Calculated properties

β-Ga2O3 (C2/m) with substitutional Re_Ga at a concentration of 1.6×10²¹ cm⁻³ (4.17% of Ga sites), ordered array of neutral impurities, 6 nearest-neighbor O, pure host's r2SCAN lattice, local symmetry C_s, spin-orbit coupling neglected by DFT-r2SCAN (remark: not checked against measurements; dopant states pin the Fermi level, so the carrier count is an estimate) → calculated mean energy of the majority-spin Re d level in the gap (above the valence band edge) 2.46 eV, calculated bottom of the majority-spin Re d level in the gap (above the valence band edge) 2.27 eV, calculated top of the majority-spin Re d level in the gap (above the valence band edge) 2.64 eV, filling of the majority-spin Re d level in the gap 100 %, share on Re of the majority-spin Re d level in the gap 77 %